| crystal | space group | case | functional | adsorption energy of whole NH3 in r2SCAN [eV] |
|---|---|---|---|---|
| (110) Tm3Cu4Ge4 surface | Immm | - | DFT-r2SCAN | -1.23 |
| (103) BaMg2Si2 surface | I4/mmm | - | DFT-r2SCAN | -0.87 |
| ThCuSb2 | P4/nmm | (112) surface | DFT-r2SCAN | -1.25 |
| HoCuP2 | P4/nmm | (112) surface | DFT-r2SCAN | -1.13 |
| La3Cu4Ge4 | Immm | (121) surface | DFT-r2SCAN | -0.89 |